First-principles data

BaSiSe3 (space group P21/c) by r²SCAN+rVV10 → effective mass of electrons 2.20 m₀
Mg2ScO2(BO3) (space group Pbam) by r²SCAN → effective mass of electrons 1.80 m₀